Relaxed structures from a DFT study of N on O's site in Sc2O3 (Ia-3)

They can include metastable forms, forms that only their symmetry keeps from distorting, and reference structures, such as a clean host or a free molecule. Many lattices were held, and may come from another functional. Learned potentials proposed many of the starting structures, and made any amorphous part.

A supercell with the defect (1 N, 47 O and 32 Sc atoms, charge +2, net moment 1 μB), relaxed in r2SCAN:
80
Lattice="0 9.8337 0 0 0 -9.8337 -9.8337 0 0" pbc="T T T"
Sc -0.069 0.067 -9.747
Sc -9.786 4.856 -9.73
Sc -2.533 7.088 -9.715
Sc -7.29 7.649 -9.727
O -6.317 1.281 -8.891
O -3.516 3.631 -8.887
O -8.406 6.168 -8.835
O -1.427 8.582 -8.84
O -3.635 0.945 -8.459
O -0.954 1.417 -8.545
O -8.877 3.499 -8.537
O -6.197 3.969 -8.459
O -3.996 6.311 -8.524
O -5.843 8.429 -8.529
O -8.54 8.884 -8.499
O -1.301 5.858 -8.443
Sc -4.917 2.457 -7.723
Sc 0.001 7.373 -7.711
Sc -7.031 0.001 -7.374
Sc -2.136 0.014 -7.351
Sc -7.694 4.904 -7.351
Sc -2.811 4.911 -7.36
Sc 0 2.458 -7.014
Sc -4.919 7.373 -6.994
O -8.547 0.937 -6.325
O -1.287 3.969 -6.318
O -6.201 5.854 -6.294
O -3.631 8.896 -6.301
O -5.858 1.387 -6.213
O -3.98 3.522 -6.203
O -8.895 6.315 -6.186
O -0.931 8.443 -6.189
O -1.387 1.293 -5.861
O -8.444 3.621 -5.864
O -6.31 8.546 -5.852
O -3.528 6.207 -5.847
Sc -4.906 0.005 -4.931
Sc -0.005 0.043 -4.935
Sc -7.362 2.132 -4.948
Sc -2.466 2.788 -4.94
Sc -9.823 4.876 -4.942
Sc -4.925 4.914 -4.923
Sc -7.341 7.015 -4.917
Sc -2.491 7.74 -4.926
O -3.527 1.289 -3.979
O -6.303 3.628 -3.979
O -1.424 6.175 -3.958
O -8.398 8.585 -3.927
O -8.871 1.434 -3.647
O -0.955 3.495 -3.643
O -8.532 5.829 -3.563
O -5.843 6.298 -3.612
O -3.99 8.452 -3.616
O -1.301 8.923 -3.564
O -6.185 0.957 -3.534
O -3.635 3.969 -3.525
Sc -0.006 7.372 -3.092
Sc -4.911 2.462 -2.815
Sc -2.818 0.007 -2.459
Sc -7.643 0.095 -2.545
Sc -2.169 4.846 -2.541
Sc -7.02 4.904 -2.457
Sc 0 2.464 -2.115
Sc -4.914 7.373 -2.099
O -1.297 0.963 -1.378
O -8.54 3.957 -1.368
O -3.486 5.907 -1.36
O -6.349 8.839 -1.366
O -3.988 1.398 -1.292
O -5.848 3.514 -1.293
N -0.45 6.855 -1.101
O -9.367 7.888 -1.109
O -8.457 1.184 -0.957
O -1.383 3.733 -0.954
O -6.257 6.18 -0.925
O -3.574 8.564 -0.923
Sc -4.938 0.021 0
Sc -2.485 2.135 -0.009
Sc -7.354 2.784 -0.006
Sc -4.892 4.889 -0.001

A supercell with the defect (1 N, 47 O and 32 Sc atoms, charge +2, net moment 1 μB), relaxed in HSE06:
80
Lattice="0 9.8337 0 0 0 -9.8337 -9.8337 0 0" pbc="T T T"
Sc -4.938 0.022 -9.832
Sc -4.891 4.89 -9.832
Sc -0.071 0.069 -9.744
Sc -9.783 4.857 -9.731
Sc -2.533 7.09 -9.714
Sc -7.286 7.646 -9.724
O -6.316 1.281 -8.889
O -3.517 3.631 -8.885
O -8.405 6.168 -8.833
O -1.426 8.583 -8.837
O -3.636 0.949 -8.46
O -0.957 1.416 -8.544
O -8.875 3.501 -8.538
O -6.196 3.965 -8.459
O -3.992 6.31 -8.523
O -5.845 8.431 -8.527
O -8.54 8.88 -8.503
O -1.3 5.862 -8.447
Sc -4.917 2.457 -7.722
Sc 0.001 7.373 -7.71
Sc -7.032 0.002 -7.373
Sc -2.138 0.013 -7.351
Sc -7.692 4.904 -7.351
Sc -2.809 4.911 -7.36
Sc 0 2.458 -7.016
Sc -4.918 7.373 -6.994
O -8.548 0.941 -6.324
O -1.287 3.966 -6.316
O -6.201 5.857 -6.292
O -3.631 8.893 -6.298
O -5.861 1.385 -6.214
O -3.977 3.524 -6.204
O -8.893 6.313 -6.187
O -0.933 8.445 -6.189
O -1.386 1.293 -5.865
O -8.445 3.622 -5.869
O -6.309 8.545 -5.854
O -3.529 6.207 -5.849
Sc -4.907 0.005 -4.93
Sc -0.006 0.043 -4.936
Sc -7.362 2.135 -4.949
Sc -2.466 2.785 -4.942
Sc -9.823 4.876 -4.942
Sc -4.924 4.913 -4.923
Sc -7.34 7.015 -4.918
Sc -2.492 7.739 -4.926
O -3.528 1.289 -3.976
O -6.303 3.628 -3.976
O -1.423 6.174 -3.952
O -8.4 8.585 -3.92
O -8.867 1.433 -3.648
O -0.959 3.495 -3.644
O -8.531 5.831 -3.568
O -5.845 6.295 -3.611
O -3.989 8.455 -3.614
O -1.302 8.92 -3.567
O -6.184 0.962 -3.537
O -3.637 3.965 -3.529
Sc -0.007 7.371 -3.093
Sc -4.911 2.462 -2.813
Sc -2.818 0.008 -2.459
Sc -7.64 0.101 -2.548
Sc -2.174 4.84 -2.544
Sc -7.019 4.904 -2.458
Sc 0 2.463 -2.116
Sc -4.913 7.373 -2.1
O -1.299 0.966 -1.373
O -8.538 3.951 -1.367
O -3.481 5.908 -1.361
O -6.355 8.838 -1.364
O -3.987 1.395 -1.293
O -5.849 3.518 -1.293
N -0.446 6.86 -1.105
O -9.373 7.877 -1.112
O -8.461 1.184 -0.963
O -1.379 3.732 -0.959
O -6.251 6.182 -0.926
O -3.579 8.563 -0.924
Sc -2.486 2.136 -0.008
Sc -7.353 2.784 -0.005

A supercell with the defect (1 N, 47 O and 32 Sc atoms, charge +2, net moment 1 μB), relaxed in PBEsol:
80
Lattice="0 9.8337 0 0 0 -9.8337 -9.8337 0 0" pbc="T T T"
Sc -0.074 0.069 -9.744
Sc -9.785 4.851 -9.739
Sc -2.526 7.09 -9.716
Sc -7.266 7.654 -9.713
O -6.315 1.279 -8.889
O -3.518 3.628 -8.885
O -8.415 6.171 -8.85
O -1.427 8.585 -8.823
O -3.636 0.946 -8.462
O -0.96 1.415 -8.541
O -8.88 3.504 -8.542
O -6.199 3.964 -8.463
O -3.997 6.299 -8.519
O -5.836 8.428 -8.526
O -8.533 8.877 -8.51
O -1.296 5.857 -8.44
Sc -4.917 2.456 -7.728
Sc 0 7.372 -7.719
Sc -7.024 0.001 -7.371
Sc -7.701 4.906 -7.357
Sc -2.813 4.91 -7.362
Sc -2.13 0.013 -7.345
Sc 0.001 2.454 -7.01
Sc -4.912 7.366 -6.985
O -8.544 0.935 -6.323
O -1.285 3.962 -6.315
O -6.201 5.852 -6.294
O -3.628 8.892 -6.296
O -5.858 1.381 -6.214
O -3.976 3.522 -6.204
O -8.89 6.309 -6.192
O -0.927 8.445 -6.187
O -1.379 1.292 -5.858
O -8.441 3.618 -5.874
O -6.306 8.542 -5.854
O -3.527 6.205 -5.847
Sc -7.36 2.127 -4.951
Sc -4.902 0.001 -4.931
Sc -0.003 0.035 -4.931
Sc -2.461 2.792 -4.94
Sc -9.821 4.872 -4.946
Sc -4.922 4.911 -4.925
Sc -7.338 7.008 -4.918
Sc -2.484 7.743 -4.924
O -3.526 1.287 -3.977
O -6.297 3.625 -3.978
O -1.418 6.169 -3.964
O -8.395 8.579 -3.912
O -8.865 1.431 -3.65
O -0.952 3.497 -3.644
O -8.526 5.823 -3.569
O -5.842 6.292 -3.613
O -3.987 8.453 -3.615
O -1.3 8.913 -3.567
O -6.181 0.961 -3.539
O -3.629 3.966 -3.53
Sc -0.002 7.352 -3.087
Sc -4.906 2.462 -2.821
Sc -2.819 0.003 -2.461
Sc -7.64 0.102 -2.549
Sc -2.163 4.849 -2.541
Sc -7.01 4.899 -2.459
Sc 0.001 2.461 -2.112
Sc -4.911 7.369 -2.094
O -1.299 0.967 -1.374
O -8.536 3.948 -1.369
O -3.493 5.907 -1.361
O -6.353 8.834 -1.359
O -3.987 1.393 -1.294
O -5.847 3.515 -1.294
N -0.543 6.868 -1.104
O -9.491 7.912 -1.096
O -8.459 1.183 -0.962
O -1.38 3.729 -0.959
O -6.254 6.178 -0.927
O -3.578 8.565 -0.926
Sc -4.933 0.025 -0.002
Sc -2.487 2.129 -0.009
Sc -7.351 2.786 -0.008
Sc -4.888 4.889 -0.001

A supercell with the defect (1 N, 47 O and 32 Sc atoms, charge +2, net moment 1 μB), relaxed in RPBE:
80
Lattice="0 9.8337 0 0 0 -9.8337 -9.8337 0 0" pbc="T T T"
Sc -0.069 0.074 -9.744
Sc -9.788 4.858 -9.736
Sc -2.526 7.085 -9.72
Sc -7.284 7.65 -9.723
O -6.326 1.277 -8.894
O -3.507 3.635 -8.89
O -8.398 6.165 -8.839
O -1.434 8.587 -8.84
O -3.639 0.943 -8.454
O -0.953 1.428 -8.549
O -8.879 3.491 -8.543
O -6.192 3.972 -8.453
O -3.999 6.317 -8.529
O -5.836 8.423 -8.532
O -8.541 8.886 -8.494
O -1.296 5.856 -8.435
Sc -4.917 2.457 -7.724
Sc -9.832 7.374 -7.711
Sc -7.031 0.001 -7.373
Sc -7.693 4.903 -7.353
Sc -2.81 4.912 -7.36
Sc -2.137 0.015 -7.349
Sc -9.833 2.458 -7.013
Sc -4.917 7.372 -6.993
O -8.551 0.932 -6.332
O -1.283 3.972 -6.326
O -6.196 5.851 -6.302
O -3.636 8.899 -6.308
O -5.854 1.394 -6.209
O -3.983 3.515 -6.199
O -8.898 6.323 -6.182
O -0.926 8.435 -6.183
O -1.394 1.29 -5.858
O -8.434 3.623 -5.864
O -3.519 6.204 -5.844
O -6.32 8.549 -5.849
Sc -4.906 0.004 -4.93
Sc -0.004 0.041 -4.933
Sc -7.361 2.13 -4.947
Sc -2.465 2.791 -4.939
Sc -9.822 4.876 -4.943
Sc -4.923 4.915 -4.923
Sc -7.341 7.014 -4.916
Sc -2.491 7.742 -4.926
O -3.518 1.287 -3.982
O -6.31 3.631 -3.982
O -1.432 6.172 -3.966
O -8.39 8.583 -3.922
O -8.874 1.439 -3.65
O -0.949 3.489 -3.646
O -8.535 5.82 -3.556
O -5.839 6.305 -3.615
O -3.995 8.446 -3.619
O -1.299 8.927 -3.553
O -6.18 0.953 -3.524
O -3.637 3.975 -3.516
Sc -0.009 7.366 -3.093
Sc -4.909 2.464 -2.816
Sc -2.817 0.006 -2.459
Sc -7.645 0.093 -2.542
Sc -7.02 4.903 -2.457
Sc -2.163 4.853 -2.538
Sc 0 2.463 -2.116
Sc -4.913 7.373 -2.097
O -1.293 0.96 -1.385
O -8.544 3.957 -1.378
O -3.49 5.908 -1.37
O -6.348 8.836 -1.371
O -3.992 1.405 -1.29
O -5.844 3.507 -1.29
N -0.466 6.841 -1.105
O -9.383 7.879 -1.105
O -8.449 1.178 -0.952
O -1.391 3.737 -0.95
O -6.266 6.175 -0.923
O -3.564 8.568 -0.921
Sc -4.937 0.022 -0.003
Sc -2.486 2.137 -0.012
Sc -7.354 2.782 -0.009
Sc -4.89 4.889 -0.004
